[DFT (PBEsol)] CsSnICl2 (P4/mmm) (remark: doubtful: the cell and its end members may not have kept one structure): mixing enthalpy with respect to Pm-3m CsSnI3 and Pm-3m CsSnCl3 = 16.07 meV per atom